formula  space group  functional  atomic volume [Å³ per atom]
ordered Ba0.5Sr0.25Ca0.25ZrO3  I4/mmm, no. 139  SevenNet-0 (machine-learned potential)  15
ordered MoSe0.5Te1.5  Pm, no. 6  PBE+D3(BJ)  23